The etch step (*Si)SiF3 + H2O(g) → *SiH + SiF3(OH)(g) (H2O breaking the last Si-Si back bond; once the site has reacted with 2 F2) on Si(100)-2×1 with the dangling bond of every dimer atom saturated by one F (1.18 nm² cell) was studied in HSE06-D3(BJ)//r2SCAN+rVV10 with a ωB97M-V cluster correction (remark: r2SCAN+rVV10 missed its lab check on barriers; a higher saddle may lie on the way; may include the relief of strain in an etched pit; the saddle covers only a later part of the step; the saddle covers only part of the step), where its reverse barrier (from the adsorbed products) equals 2.09 eV.
Within HSE, V_O near the a-SiO2/a-InGaZnO4 interface, model 2 (1.8 Å into the amorphous SiO2 from interface 1, total charge 0, reaction: Si-Si + HF → Si-F + H-Si) (remark: one path at one site in one model; may include a change elsewhere in the stack; not checked against measurements) is found to have a reverse barrier of 3.79 eV.
A Si dangling bond (backed by three Si, a model of the Pb1 centre) near the interface of Si4O5N2/Si(001) interface (1.0 Å into the Si from interface 2, total charge 0, reaction: Si• + H2O → Si-OH + H) was studied in HSE (remark: one path at one site in one model; the bonds that change differ from those named; the released atom ends up bonded, not free; not checked against measurements), where its reverse barrier equals 0.47 eV.
Within HSE06-D3(BJ)//r2SCAN+rVV10, the reaction Ge2H6(g) → GeH3* + GeH3* (dissociative adsorption) at two bonded surface atoms (bare Ge and bare Ge) on H-terminated Ge(110) except at the reaction site (1.36 nm² cell) (remark: r2SCAN+rVV10 missed its lab check on barriers; other bonds change too; the product isn't quite the equation's) is found to have a reverse barrier of 0.92 eV.
a regular O atom near the interface of amorphous Al2O3 on β-Ga2O3(-201) (5.4 Å into the amorphous Al2O3 from interface 2, total charge +1, reaction: O-H → H on another O, sought towards the channel's middle) was studied in HSE (remark: one path at one site in one model; the products have a lower arrangement; not checked against measurements), where its reverse barrier equals 0.15 eV.
The etch step (*N)2(*NCl)GaCl → the surface without it + GaCl(g) (GaCl leaving; once the site has reacted with 1 Cl2) on GaN(10-10) (clean surface) (0.99 nm² cell) was studied in RPBE//r2SCAN+rVV10 (remark: not checked against measurements; a spin crossing wasn't calculated; it's only for a move to another site; the product is barely a minimum; the saddle may be that of another motion), where its reverse barrier (from the adsorbed products) equals 0.07 eV.
Within HSE, oxygen vacancy near the a-HfO2/a-InGaZn4O7 interface (6.7 Å into the amorphous InGaZn4O7 from interface 1, total charge +1, reaction: H in the O vacancy → the vacancy + H on a nearby anion) (remark: one path at one site in one model; the products have a lower arrangement; not checked against measurements) is found to have a reverse barrier of 0.57 eV and a reaction energy (final less initial state) of 0.46 eV.
Within RPBE//r2SCAN+rVV10, the reaction O-SiH2(NHtBu)* + NH3 → O-SiH2(NH2)* + tBuNH2 (co-reactant's ligand exchange; following O-H* + SiH2(NHtBu)2 → O-SiH2(NHtBu)* + tBuNH2; the grafted Si is bonded to one O of the surface) on hydroxylated (101) surface of α-cristobalite SiO2, 4.9 OH nm⁻², all single silanols (1.63 nm² cell) (remark: r2SCAN+rVV10 missed its lab check on barriers; a higher saddle may lie on the way; a lower path may exist; the by-product is still bonded) is found to have a reverse barrier (from the adsorbed products) of 0.30 eV.
Within RPBE, a Si_3≡Si• defect near the interface of the HfO2/SiO2/Si(001) stack (0.6 Å into the Si from interface 4, the lower (001) face of Si against SiO2, total charge 0, reaction: Si• + H2 → Si-H + H) (remark: one path at one site in one model; the released atom ends up bonded, not free; an end point may not be fully relaxed; more than one step, with one saddle converged; the path dips below its end; the same calculation in HSE06 missed its lab check) is found to have a reverse barrier of 0.75 eV.
Within HISS, oxygen vacancy near the a-HfO2/a-In3GaZn2O8 interface (2.8 Å into the amorphous In3GaZn2O8 from interface 2, total charge +1, reaction: H in the O vacancy → the vacancy + H on a nearby anion) (remark: one path at one site in one model; the products have a lower arrangement; not checked against measurements) is found to have a reverse barrier of 1.05 eV.
The reaction O-H* + Si2Cl6 → O-Si(SiCl3)Cl2* + HCl (first ligand exchange; SiCl3 = trichlorosilyl) on (0001)-oriented α-Al2O3 with a hydroxylated surface, 15.3 bridge-bonded OH per nm² (1.37 nm² cell) was studied in r2SCAN+rVV10 (remark: this method missed its lab check on barriers; other bonds change too), where its reverse barrier (from the adsorbed products) equals 1.44 eV.
a Si dangling bond (backed by two Ge and one O) near the interface of HfO2/SiO2 on Si0.75Ge0.25(001) strained to Si (0.4 Å into the Si0.75Ge0.25 from interface 4, the lower (001) face of Si0.75Ge0.25 against SiO2, total charge 0, reaction: Si-H + H′2 → Si-H′ + HH′) was studied in r2SCAN+rVV10 (remark: one path at one site in one model; the same calculation in HSE06 missed its lab check), where its reverse barrier equals 2.34 eV.
a Ge dangling bond bonded to two Si atoms and one Ge atom near the interface between SiO2 and fully relaxed Si0.5Ge0.5(001) (0.9 Å into the Si0.5Ge0.5 from interface 1, total charge 0, reaction: Ge• + H2O → Ge-OH + H) was studied in r²SCAN (remark: one path at one site in one model; the released atom ends up bonded, not free; the products have a lower arrangement; not checked against measurements), where its reverse barrier equals 0.44 eV and its reaction energy (final less initial state) equals 0.49 eV.
The etch step *CoBr + *Br → CoBr2(g) (the Co is an adatom, and takes Br from the terrace) on Co(0001) whose terrace holds 4.8 Br atoms per nm² (0.84 nm² cell) was studied in r2SCAN+rVV10 (remark: not checked against measurements; the product is barely a minimum), where its reverse barrier (from the adsorbed products) equals 0.00 eV.
Within r²SCAN, an O₂Si≡Si• centre near the SiO2/Si(110) interface (1.4 Å into the amorphous SiO2 from interface 1, total charge 0, reaction: Si• + H2O → Si-OH + H) (remark: one path at one site in one model; the released atom ends up bonded, not free; an end point may not be fully relaxed; more than one step, with one saddle converged; not checked against measurements) is found to have a reverse barrier of 1.07 eV.
Within r2SCAN+rVV10, an As_2O≡Ga• centre near the interface of Al2O3 on cation-terminated In0.5Ga0.5As(001) (0.5 Å into the In0.5Ga0.5As from interface 2, the lower cation-terminated (001) face of In0.5Ga0.5As against Al2O3, total charge 0, reaction: Ga• + H2O → Ga-OH + H) (remark: one path at one site in one model; the released atom ends up bonded, not free; the products have a lower arrangement; not checked against measurements) is found to have a reverse barrier of 0.25 eV.
a C dangling bond (backed by three Si, a C adatom over a second-layer C) near the interface of nitrided SiO2 on the polar faces of 4H-SiC (0.5 Å into the amorphous SiO2 from interface 1, the Si face, (0001), of 4H-SiC against nitrided SiO2, total charge +1, reaction: C-H + H on an anion → bare C + H2) was studied in HISS (remark: one path at one site in one model; the bonds that change differ from those named; an end point may not be fully relaxed; more than one step, with one saddle converged; the same calculation in HSE06 missed its lab check), where its reverse barrier equals 1.05 eV.
Within r²SCAN, oxygen vacancy near the a-Al2O3/a-InGaZn4O7 interface (2.1 Å into the amorphous Al2O3 from interface 2, total charge +2, reaction: H in the O vacancy + H on a nearby anion → the vacancy + H2) (remark: one path at one site in one model; the products have a lower arrangement; not checked against measurements) is found to have a reverse barrier of 0.26 eV and a reaction energy (final less initial state) of 1.15 eV.
The reaction Ge2H6(g) → GeH3* + GeH3* (dissociative adsorption) at the two atoms of one dimer (bare Si and bare Si) on Si(001)-(2×1):H with one C atom in the nearest like top-layer position not directly bonded to the reaction site, which is itself not part of the H coverage (2.36 nm² cell) was studied in RPBE//r2SCAN+rVV10 (remark: r2SCAN+rVV10 missed its lab check on barriers; a lower path may exist; other bonds change too; the product isn't quite the equation's), where its reverse barrier equals 1.24 eV.
Within HSE06-D3(BJ)//r2SCAN+rVV10, the etch step (*N)2(*NH)Si(OH) + HF(g) → (*N)2(*NH)SiF + H2O(g) (HF replacing OH, with a neighbouring group of the surface as the proton's relay) on β-Si3N4(0001) with 6.0 × 10¹⁴ OH/cm² and 6.0 × 10¹⁴ NH/cm² (1.50 nm² cell) (remark: r2SCAN+rVV10 missed its lab check on barriers; a higher saddle may lie on the way; the saddle covers only a later part of the step; the saddle covers only part of the step; the surface is metastable, as it has a lower form) is found to have a reverse barrier (from the adsorbed products) of 2.13 eV.
an O3≡Si• dangling bond near the SiO2/Si0.75Ge0.25(001) interface, with the Si0.75Ge0.25 pseudomorphically strained to Si (3.6 Å into the amorphous SiO2 from interface 2, total charge 0, reaction: Si• + H2 → Si-H + H) was studied in HISS (remark: one path at one site in one model; the products have a lower arrangement; the same calculation in HSE06 missed its lab check), where its reverse barrier equals 0.25 eV and its reaction energy (final less initial state) equals 0.24 eV.
Within HSE06-D3(BJ)//r2SCAN+rVV10, the reaction O-H* + HfCp(NMe2)3 → O-Hf(C5H5)(NMe2)2* + HNMe2 (first ligand exchange) on hydroxylated monoclinic HfO2(-111), with 2.3 terminal OH and 2.3 bridging OH per nm² (1.31 nm² cell) (remark: r2SCAN+rVV10 missed its lab check on barriers; a barrierless path may exist; a higher saddle may lie on the way; a lower path may exist; other bonds change too) is found to have a reverse barrier (from the adsorbed products) of 1.14 eV.
Within ωB97M-V//r2SCAN+rVV10, the etch step (*Ge)(*GeH)(*Si)SiF + HF(g) + H2O(g) → (*Ge)(*Si)SiF2 + *GeH2 + H2O(g) (HF breaking the Si-Ge dimer bond, with H2O as the proton's relay) on Si0.5Ge0.5(100)-(2×1) with one H per dimer atom (at a site where one Si atom starts bonded to F at 1.61, Si at 2.36, Ge at 2.39, Ge at 2.45 Å, 1.22 nm² cell) (remark: r2SCAN+rVV10 missed its lab check on barriers; a higher saddle may lie on the way; a lower path may exist; one random arrangement of the alloy; the saddle covers only a later part of the step; the saddle covers only part of the step) is found to have a reverse barrier (from the adsorbed products) of 1.88 eV.
Within r2SCAN+rVV10, an N(Si)2 dangling-bond defect near the Si(001)/Si3N4 interface (4.3 Å into the amorphous Si3N4 from interface 2, total charge 0, reaction: N• + H2 → N-H + H) (remark: one path at one site in one model; not checked against measurements) is found to have a reverse barrier of 0.52 eV.
a dangling bond on an N atom bonded to two Si, near Si3N4/polar-GaN interfaces (3.3 Å into the amorphous Si3N4 from interface 2, the N face, (000-1), of GaN against Si3N4, total charge 0, reaction: N-H → bare N + H on a nearby anion) was studied in HISS (remark: one path at one site in one model; not checked against measurements), where its reverse barrier equals 0.53 eV.
an O vacancy near the interface of amorphous HfO2 on amorphous InGa3Zn2O8 (0.7 Å into the amorphous InGa3Zn2O8 from interface 1, total charge 0, reaction: the O vacancy + H2 → 2 H on its cations) was studied in RPBE (remark: one path at one site in one model; an end point may not be fully relaxed; more than one step, with one saddle converged; the products have a lower arrangement; not checked against measurements), where its reverse barrier equals 0.32 eV.
oxygen vacancy near the a-HfO2/a-InGaZnO4 interface (0.1 Å into the amorphous InGaZnO4 from interface 2, total charge 0, reaction: the O vacancy + H2 → 2 H on its cations) was studied in r2SCAN+rVV10 (remark: one path at one site in one model; not checked against measurements), where its reverse barrier equals 0.39 eV.
The etch step *TiCl2 + *Cl → TiCl3(g) (the Ti is an adatom, and takes Cl from the terrace) on Ti(0001) whose terrace holds 5.1 Cl atoms per nm² (1.19 nm² cell) was studied in r2SCAN+rVV10 (remark: not checked against measurements; a higher saddle may lie on the way; r2SCAN+rVV10's magnetism here may be an artefact; the product is barely a minimum), where its reverse barrier (from the adsorbed products) equals 0.01 eV.
a •N≡Ga2Al center near the Si3N4 interface with polar Al0.25Ga0.75N surfaces (1.0 Å into the Al0.25Ga0.75N from interface 2, the N face, (000-1), of Al0.25Ga0.75N against Si3N4, total charge 0, reaction: N-H + H′2 → N-H′ + HH′) was studied in r2SCAN+rVV10 (remark: one path at one site in one model; an end point may not be fully relaxed; the path dips below its end; more than one step, with one saddle converged; not checked against measurements), where its reverse barrier equals 1.57 eV.
Within HSE06-D3(BJ)//r2SCAN+rVV10, the ligand transfer F* + Sn(acac)2 → acac* + SnF(acac), which hands acac to a top Al atom (originally bonded to 5 F) on surface site with coordination number 5 on α-AlF3(01-12) (1.92 nm² cell) (remark: r2SCAN+rVV10 missed its lab check on barriers; a higher saddle may lie on the way; a lower path may exist; the saddle covers only a later part of the step; the saddle covers only part of the step; the saddle may be that of another motion) is found to have a reverse barrier (from the adsorbed products) of 0.69 eV.
Within r²SCAN, oxygen vacancy near the a-ZrO2/a-Al2O3 interface (0.9 Å into the amorphous Al2O3 from interface 1, total charge +1, reaction: H in the O vacancy → the vacancy + H on a nearby anion) (remark: one path at one site in one model; the products have a lower arrangement; not checked against measurements) is found to have a reverse barrier of 0.43 eV and a reaction energy (final less initial state) of 2.69 eV.
Within r²SCAN, oxygen vacancy near the a-Al2O3/a-InGa3Zn2O8 interface (1.7 Å into the amorphous InGa3Zn2O8 from interface 2, total charge +2, reaction: H in the O vacancy + H on a nearby anion → the vacancy + H2) (remark: one path at one site in one model; may include a change elsewhere in the stack; not checked against measurements) is found to have a reverse barrier of 0.87 eV.